| Formula | Case | Method | Remark | ΔE relative to the polar phase [meV per 5-atom cell] |
|---|---|---|---|---|
| an α-In2Se3-type monolayer of Al2O3 | in a form with sixfold metals and the middle anion centred (AbCaB), on its own relaxed lattice | r²SCAN | not checked against measurements | -27.62 |
| α-In2Se3-type monolayer of Ga2S2Se (S-Ga-Se-Ga-S from the bottom) | in a form with sixfold metals and the middle anion off-centre, on its own relaxed lattice | GGA-PBEsol | not checked against measurements | 51.33 |
| α-In2Se3-type AlGaSe3 QL, atomic order Se-Al-Se-Ga-Se (bottom first) | the polar form is the one with its fourfold metal below, in a form with sixfold metals and the middle anion off-centre, on its own relaxed lattice | r²SCAN | not checked against measurements | 24.85 |
| an α-In2Se3-type monolayer of GaInTe3 (Te-Ga-Te-In-Te from the bottom) | the polar form is the one with its fourfold metal below, lowest form kept from a search in a 3×1 cell, on the polar form's lattice, space group P1 | r2SCAN+rVV10 | not checked against measurements; the gap closes away from the polar form, so it's sensitive to the k-mesh; only roughly relaxed, and may have returned to the polar or another known form | 72.00 |
| single-layer AlGaSe2Te with the α-In2Se3 structure, layer sequence Se–Al–Te–Ga–Se from the bottom | reversed form, fourfold metal above, in the cell of the polar form with fourfold metal below | GGA-PBEsol | not checked against measurements; the gap closes away from the polar form, so it's sensitive to the k-mesh; the polar form is unstable | -377.70 |
| an α-In2Se3-type monolayer of In2Se2Te (Se-In-Se-In-Te from the bottom) | the polar form is the one with its fourfold metal below, in a form with the polarity reversed, on its own relaxed lattice | r²SCAN | not checked against measurements | -4.25 |
| monolayer Al2Se3 in the α-In2Se3 structure | in a form with sixfold metals and the middle anion off-centre, on its own relaxed lattice | DFT-LDA | not checked against measurements | -12.03 |
| single-layer AlGaSSe2 with the α-In2Se3 structure, layer sequence Se–Al–S–Ga–Se from the bottom | switched polar state on its own relaxed lattice, vs. the polar state with its 4-fold metal below | GGA-PBEsol | not checked against measurements | -379.93 |
| monolayer Al2Te3 in the α-In2Se3 structure | six-coordinated metals, centred central anion, AbCaB sequence, ferroelectric-phase cell | DFT-LDA | not checked against measurements; the gap closes away from the polar form, so it's sensitive to the k-mesh | 148.27 |
| an α-In2Se3-type monolayer of Al2Se2Te (Se-Al-Te-Al-Se from the bottom) | in a form that is polar, but stacked as AbBaC, on the polar form's lattice | r2SCAN+rVV10 | not checked against measurements; the gap closes away from the polar form, so it's sensitive to the k-mesh | -14.88 |
| an α-In2Se3-type monolayer of AlGaTe3 (Te-Al-Te-Ga-Te from the bottom) | the polar form is the one with its fourfold metal below, in a form with sixfold metals and the middle anion centred (AbCaB), on its own relaxed lattice | r²SCAN | not checked against measurements; the gap closes away from the polar form, so it's sensitive to the k-mesh; the polar form is unstable | 183.91 |